| Crystal | Space group | Method | Remark | Bulk over shear modulus | Longitudinal sound speed [km/s] | Transverse sound speed [km/s] | Mean sound speed [km/s] | Debye temperature [K] | Minimum lattice thermal conductivity [W/(m K)] |
|---|---|---|---|---|---|---|---|---|---|
| Cs<sub>4</sub>Au<sub>7</sub>Sn<sub>2</sub> | R-3m, rhombohedral | r²SCAN | metallic, and in good metals electrons carry most of the heat | 2.85 | 2.56 | 1.25 | 1.41 | 133 | 0.28 |